DFT results

formula & space group & method & result & expt. \\
\hline
KScO2 & R-3m & r2SCAN & density ρ 3.53 g/cm3; energy above the convex hull of competing phases -108 meV atom⁻¹; cohesive energy (E_coh) 5.66 eV/atom & density = 3.46 g/cm³ (α-NaFeO2 type, powder) \\
Ag5Hg4P8Cl5 & C2/m & r²SCAN+rVV10 & density ρ 6.11 g/cm3; energy above the convex hull of competing phases -19 meV atom⁻¹; cohesive energy (E_coh) 2.83 eV/atom & - \\
hexagonal manganese nickel phosphide Mn3NiP2 & P-62m, hexagonal & r2SCAN & density ρ 6.40 g/cm3; energy above the convex hull of competing phases 20 meV atom⁻¹; cohesive energy (E_coh) 4.11 eV/atom; DOS(E_F) 0.36 per eV per atom & - \\
orthorhombic intermetallic Ag2Zn7 & Cmcm, orthorhombic & r2SCAN & density ρ 8.45 g/cm3; energy above the convex hull of competing phases -2 meV atom⁻¹; cohesive energy (E_coh) 1.82 eV/atom; DOS(E_F) 0.19 per eV per atom & - \\